Simulation summary

When Cl-substituted 2H-MoSe2 (P63/mmc, 1.56% of Se replaced, N_Cl = 5.0×10²⁰ cm⁻³) (bulk van der Waals crystal, ordered neutral dopants, lattice fixed at undoped-host r2SCAN+rVV10 values, 3m site, without spin-orbit coupling) is calculated with LAK on r²SCAN+rVV10 geometries (remark: not checked against measurements; another form is close in energy, and other methods may prefer it; the sampled k-points may miss some valleys), the EF − EC (undoped host with the same number of electrons in jellium) is 0.109 eV.
When the reaction Co(iPr-dad)2* → Co(CH3CH(CH3)NCHCNCH(CH3)CH3)(iPr-dad)* + H* on Co/Si-terminated CoSi(100) precovered with 20.5 Co per nm² (1.56 nm² cell, iPr-dad: 1,4-diisopropyl-1,4-diazabutadiene) is calculated with harmonic transition-state theory on r²SCAN+rVV10//rev-vdW-DF2 (remark: the same calculation in rev-vdW-DF2 missed its lab check on clean surfaces' barriers; the energy of spin polarization is rev-vdW-DF2's; the surface itself rearranges; DFT didn't follow the whole path; the slab's lower magnetic state isn't used; may be too fast, as any rise to the separated fragments isn't counted; may be off by tenths of an eV, from the treatment of spin), the base-10 logarithm of the forward reaction rate constant in s⁻¹ at 200 °C is 9.0, the base-10 logarithm of the forward reaction rate constant in s⁻¹ at 300 °C is 9.6 and the base-10 logarithm of the forward reaction rate constant in s⁻¹ at 400 °C is 10.1.
When gaseous ZnMe(hfac) (name: (hexafluoroacetylacetonato)(methyl)zinc) is calculated with binary-encounter-Bethe (BEB) theory on G0W0 levels//ωB97X-D3(BJ) (remark: not checked against measurements), the total ionisation cross section σ_ion for 12 eV electrons is 0.368 Å², the total ionisation cross section σ_ion for 15 eV electrons is 1.39 Å², the total ionisation cross section σ_ion for 20 eV electrons is 4.70 Å², the total ionisation cross section σ_ion for 30 eV electrons is 11.6 Å², the total ionisation cross section σ_ion for 50 eV electrons is 19.1 Å² and the total ionisation cross section σ_ion for 70 eV electrons is 22.1 Å².
We ran r²SCAN+rVV10 on the reaction O-Ta(NMe2)4* + H2O → O-Ta(NMe2)3(OH)* + HNMe2 (co-reactant's ligand exchange; following O-H* + Ta(NMe2)5 → O-Ta(NMe2)4* + HNMe2; the grafted Ta is bonded to one O of the surface) on hydroxylated α-Al2O3 (0001) with a bridging OH density of 15.3 nm⁻² (1.37 nm² supercell) and found that its highest occupied orbital energy E_HOMO of the reacted slab (vacuum level at zero, any gaseous product desorbed) is -4.87 eV, its slab ε_LUMO referenced to the vacuum level (after the step, any evolved gas removed) is -1.32 eV and its μ_after − μ_before for the surface in this step (per cell, outward component, without any gaseous product) is -0.12 e Å.
We ran r²SCAN+rVV10 on magnesium-doped tetragonal Hf0.75Zr0.25O2 (space group P42/nmc) with Mg on 3.12% of its cation sites and compensating vacancies on 1.56% of its O sites (relaxed lattice parameters and positions (zero stress), one Hf23Zr8MgO63 SQS, no configurational averaging) and found that its crystal density is 9.222 g cm⁻³ and its effective polar-mode frequency is 165 cm-1.
We ran PBEsol on HSE06 geometries on an Al–Sc defect pair (Al(Hf)–Sc(Hf)) in polar orthorhombic hafnium dioxide in Pca2_1 (charge -1, spin 1/2, about C1 symmetry, nucleus: O with 1 Sc at 2.04 Å and 2 Hf at 2.09 to 2.15 Å, 2.81 Å from the atom with the most spin) (remark: this charge is never the stable one; the electron may be partly the host's own) and found that its isotropic hyperfine interaction with the oxygen-17 nucleus is -5.78 MHz, its anisotropic ¹⁷O hyperfine coupling constant b (A∥ = a + 2b) is -9.03 MHz, its CQ(¹⁷O) is 1.40 MHz and its local spin population from Voronoi analysis is 0.057 electrons.
We ran r²SCAN+rVV10 on one He atom in amorphous Si30B8O72 (borosilicate glass, 4 B : 15 Si) (at one cell's bottleneck, in a ring of 8 Si, 2 B and 10 O atoms, centred 1.99 Å from the nearest atom of the undisturbed glass, closest contact He to O 2.23 Å, at the transition state) (remark: the glass is a bond-switching model) and found that its harmonic vibrational frequency of the guest's highest mode with the glass atoms frozen is 530 cm-1 and its rigid-host harmonic frequency ω of guest mode 2 (in descending order of frequency) is 210 cm-1.
We ran r²SCAN+rVV10 with HSE06 band edges on a substitutional Ag impurity at the Sb site (Ag(Sb)) in rhombohedral antimony tritelluride in R-3m (chemical potentials referenced to the elemental phases) (remark: an unsure finite-size correction; not checked against measurements) and found that its E_form (EF at midgap) is -0.08 eV and its q minimizing the formation energy E_f(q) at EF = Eg/2 above the VBM is -2 e.
When interstitial I (I(i)) in molybdenum in Im-3m (preferred site, I adjacent to 9 Mo, host Mo shifted off lattice positions, I from HI with H2 evolution) is calculated with PBEsol on rescaled r²SCAN geometries (remark: not checked against measurements; the small cell strains the interstitial, raising its energy), the solution energy without ZPE correction is 10.38 eV and the ZPE-corrected solution energy (ZPE from r2SCAN) is 10.41 eV.
When an O vacancy holding one H (charge 0; as H on metal; the missing O was bonded to 2 In, 1 Ga and 1 Zn; nearest metals In at 2.0 Å, Zn at 2.2 Å, Ga at 2.4 Å, In at 2.9 Å and Ga at 3.5 Å) in amorphous In-Ga-Zn oxide (In:Ga:Zn = 2:3:1) is calculated with HSE06 on r²SCAN geometries (remark: not checked against measurements; a learned potential made the glass; it may ionize in a larger cell; this form is never the stable one in HSE06), the second-moment width √M2 of the full In, Ga and H ESR hyperfine envelope is 104.9 mT, the rms width of the whole ESR spectrum from In, Ga and H hyperfine coupling with the dominant nucleus omitted is 63.0 mT and the spin delocalization (participation ratio, fraction of the ~170-atom cell) is 0.036.
We ran r²SCAN-D4/SMD//B3LYP-D4 with no outer waters on the aqueous conversion of [Ba(C2H4O7P2)(H2O)4]²⁻ (distorted capped trigonal prismatic, singlet, ligand bound by 3 phosphoryl O, protonated at alcohol O) to [Ba(C2H5O7P2)(OH)(H2O)5]²⁻ (dodecahedral, singlet, ligand bound by 2 phosphoryl O, protonated at alcohol O and phosphoryl O) (balanced by liquid water; ligand, in any protonation state: 1-hydroxyethane-1,1-diphosphonate) (remark: not checked against measurements) and found that its ΔG⦵ at 25 °C is 10.6 kJ mol⁻¹.
We ran rev-vdW-DF2 on graphene-supported W_2 cluster (unreacted on the surface) (remark: the same calculation in r2SCAN+rVV10 missed its lab check) and found that its total energy difference, heaped or upright configuration minus flat-lying configuration is -0.16 eV.
We ran r²SCAN ΔSCF on r²SCAN+rVV10 geometries on a Cl atom (in BCl2; bonded to B) of the adsorbed product of the step BCl3 → BCl2* + Cl* on bare Ta(110) (coverage 0.81 per nm²) (remark: its lab check passed, but had no case like this; the product may have lower forms) and found that its Cl 2p3/2 binding energy (referenced to the Fermi level, calibrated to one measured line) is 199.06 eV.
When the reaction Ga(CH3)3(g) → Ga(CH3)2* + CH3* (dissociative adsorption; Ga(CH3)2 goes to the As atom and CH3 to the Ga atom) at two bonded surface atoms (bare Ga and bare As) on +1.5% biaxially strained clean GaAs(110) (1.39 nm² surface cell) is calculated with rev-vdW-DF2//r²SCAN+rVV10 (remark: not checked against measurements), the E_ads before reaction (negative = bound) is -0.78 eV and the ΔE_rxn from the separated reactants to the product is -1.18 eV.
When an In atom (bonded to 4 O at 2.02 to 2.08 Å; 2.1 Å from the defect's centre; 3.7 Å into the amorphous In2O3 from the interface) at an O vacancy with added 2 H (charge +4; 5.2 Å into the amorphous In2O3 from the interface) in a stack of a-HfO2/a-In2O3 stack is calculated with PBEsol ΔSCF on HSE06 geometries (remark: atoms' shifts narrowly missed their lab check; one small model of the interface; includes a wider rearrangement of the stack; an unsure alignment; the passivant doesn't stay bonded at the defect), the In 3d core-level shift (CLS) referenced to the same atom in the defect-free cell is 0.29 eV, the initial-state component of the In 3d CLS vs. the same atom in the defect-free cell is 0.32 eV and the core-hole screening contribution to the In 3d shift with respect to the same atom in the absence of the defect is -0.03 eV.
We ran rev-vdW-DF2 on the band of the antisymmetric C-H stretch of CH3 bonded to N (the lower in wavenumber of 2 such; one mode per cell) at the reacting site after the step SiMe3(NMe2) → SiMe3* + NMe2* on bare monoclinic ZrO2(-111) (1.3 nm² cell) (remark: the product may have lower forms) and found that its avg. bond length (stretching bonds) is 1.108 angstrom.
When antipolar orthorhombic (Pbca) ZrO2 with Sc on 6.25% of the cation sites and Mo on 3.12% of the cation sites (stress-free, one quasi-random Zr29Sc2MoO64 cell) is calculated with r²SCAN+rVV10 (remark: not checked against measurements), the shortest edge length of the pseudo-cubic unit cell is 5.020 angstrom, the intermediate pseudocubic lattice parameter is 5.075 angstrom and the longest pseudocubic lattice parameter is 5.249 angstrom.
We ran r²SCAN+rVV10 on Mn diffusion along the coincidence interface of Cu(111) with two sheets of 2H-MoS2 (19:12 coincidence cell, rotation angle 6.6°, MoS2 strained by -0.2% and -0.2%) (remark: the same calculation in r2SCAN missed its lab check; an idealized interface) and found that its activation enthalpy of diffusion in the [-101] direction, including any defect formation enthalpy is 1.29 eV, its activation enthalpy of diffusion in the [1-21] direction, including any defect formation enthalpy is 1.29 eV, its change in diffusion activation energy from bulk to boundary (direction of lowest activation energy) is -0.72 eV and its minimum Qgb plus segregation energy, relative to lattice diffusion is -0.77 eV.
We ran r²SCAN+rVV10 on the reaction GaCl3(g) → GaCl2* + Cl* (dissociative adsorption; GaCl2 goes to the Sb atom and Cl to the In atom) at two bonded surface atoms (bare In and bare Sb) on clean InSb(110) surface (1.80 nm² surface cell) and found that its difference in zero-point energy between the transition state and the adsorbed state is -0.01 eV, its change in the transition-state energy on including ZPE, versus separated reactants is 0.00 eV, its ZPE shift of the initial-state adsorption energy (before reaction) is 0.01 eV and its ZPE correction to the reaction energy, separated reactants → product is 0.00 eV.
We ran r²SCAN on HSE06 geometries on a Ga–vacancy defect pair (Ga(Ge)–V(Ge)) in germanium (at the measured lattice, charge -2, spin 1/2, about Cs symmetry, nucleus: Ge with 4 Ge at 2.45 to 2.52 Å, 2.52 Å from the atom with the most spin, mean of 2 alike) (remark: probably depends on the cell's size; sensitive to the k-mesh; rough, as it's sensitive to the k-mesh; the isotropic part lacks core polarization) and found that its ⁷³Ge Fermi contact hyperfine interaction is -19.6 MHz and its ⁷³Ge dipolar hyperfine constant T (A∥ = a_iso + 2T) is -3.24 MHz.
When a substitutional Os impurity at the Mo site (Os(Mo)) in AlMo3 in Pm-3n is calculated with optB86b-vdW on r²SCAN geometries (remark: not checked against measurements), the Os impurity formation energy, referenced to bulk Os and bulk Mo is 0.26 eV.
When tetragonal (P42/nmc) Hf0.5Zr0.5O2 with Ba on 6.25% of the cation sites and Nb on 12.5% of the cation sites (stress-free, one quasi-random Hf13Zr13Nb4Ba2O64 cell) is calculated with r²SCAN+rVV10 (remark: the tetragonal cell is distorted, and is tetragonal only on average), the CN_eff(Nb) is 5.2, the mean bond length around Nb is 1.964 angstrom, the CN_eff(Hf) is 6.5, the mean bond length around Hf is 2.130 angstrom, the CN_eff(Zr) is 6.2 and the mean bond length around Zr is 2.139 angstrom.
We ran r²SCAN+rVV10 on NF3 adsorbate on a substrate-free WS2 monolayer (associative (non-dissociative) adsorption at 0.72 nm⁻²) and found that its net atoms-in-molecules (Bader) charge on the adsorbate is -0.02 e and its adsorption-induced vacuum level shift is 0.04 eV.
We ran hybrid DFT (HSE06) on a N–O defect pair (N(Se)–O(Se)) in 2H-tungsten(IV) selenide (2H polytype, at the measured lattice, charge -1, C3v symmetry, local vibrational mode: the highest of 5, shared by the defect's N and O) and found that its vibrational frequency in the harmonic approximation is 726 cm-1.
We ran DFT (r2SCAN) on Nb-doped Ir Σ5 (310)[001] symmetric tilt grain boundary (fcc) (A = 0.94 nm² per solute) (remark: this method missed its lab check) and found that its energy change on moving the solute from a substitutional site in bulk Ir to the most stable segregation site is -0.34 eV.
When Ni on B's site in cubic BAs in F-43m (net spin 2 μB at charge -1 and 1 μB at charge -2) is calculated with HISS (remark: from an extrapolated curve; such barriers missed their lab check, and real ones can be far lower), the classical electron capture barrier at charge -1 from the configuration coordinate diagram is 0.16 eV.
We ran RPBE//rev-vdW-DF2 on the reaction ZrCpCl3(g) + 47/4 Al(CH3)3(g) → ZrAl3(s) + 23/4 Al(CH3)2Cp(g) + 3 AlCl(g) + 95/4 H2(g) (remark: this method missed its lab check, putting depositions too far uphill) and found that its ΔE_elec of reaction is 18.06 eV, its ΔrG at 200 °C, pi = 1 bar for every gas is 6.10 eV, its ΔrG at 300 °C, pi = 1 bar for every gas is 4.35 eV and its ΔrG at 400 °C, pi = 1 bar for every gas is 2.56 eV.
We ran TASK on an N vacancy near the interface of SiO2 on Si3N4 (model 2) (1.2 Å from interface 2 in a-Si3N4, coordinated by 3 Si) (remark: one site in one model; a metastable level in HSE06; the defect moves or rebonds away from this site; the same calculation in HSE06 missed its lab check) and found that its thermodynamic transition level ε(+1/0) relative to the valence band maximum of amorphous Si3N4 is 2.28 eV.
When a C–S defect pair (C(Si)–S(O)) in alpha-quartz silicon(IV) oxide in P3_221 (charge -1, spin 1/2, about C1 symmetry, nucleus: Si with 4 O at 1.61 to 1.63 Å, 2.62 Å from the atom with the most spin) is calculated with PBEsol on HSE06 geometries (remark: a lower, rearranged state exists; the isotropic part lacks core polarization), the ²⁹Si isotropic hyperfine coupling constant is -6.83 MHz and the anisotropic ²⁹Si hyperfine constant b (A∥ = a + 2b) is -1.79 MHz.
When a Mg–vacancy defect pair (Mg(In)–V(O)) in bixbyite indium sesquioxide in Ia-3 (on In bonded to 6 O at 2.19 Å on average, magnetization 1 μB per cell at charge +2 and 0 μB per cell at charge +1, not the lowest-energy form at charge +1) is calculated with hybrid DFT (HSE06) (remark: such energies were too low in their lab check), the vertical optical emission energy, conduction band to defect, charge +2 before capture is 1.01 eV.
We ran DFT (r2SCAN) on Mo on Ru's site at the antiphase boundary on (110) in RuAl in Pm-3m (with a shift of 1/2[1-11], after sliding sideways from the ideal structure) and found that its ΔV_rel at a site remote from the fault plane is 5.0 Å³.
When an O atom (bonded to 2 O) of gaseous ozone (O3) (free gas-phase molecule) is calculated with CCSD(T) with a fixed core hole on r²SCAN+rVV10 geometries, the O 1s XPS peak shift in binding energy, referenced to O with 2 bonded H neighbours in H2O vapour is 6.59 eV.